| Compound | Case | Functional | Remark | Binding energy (positive if bound) relative to a free H atom and a free OH radical (charge 0 before and after) [eV] | Binding energy (positive if bound) relative to a free H atom and a free OH radical (Fermi level at the VBM of Si) [eV] | Binding energy (positive if bound) relative to a free H atom and a free OH radical (Fermi level at mid-gap of Si) [eV] | Binding energy (positive if bound) relative to a free H atom and a free OH radical (Fermi level at the CBM of Si) [eV] |
|---|---|---|---|---|---|---|---|
| regular Si-Si bond with added H and OH near the interface of Si4O5N2 on Si(001) | 1.0 Å from interface 1 on the Si side | r2SCAN | one site in one model; a lower structure may be missing; not checked against measurements | 6.06 | 6.06 | 6.06 | 6.06 |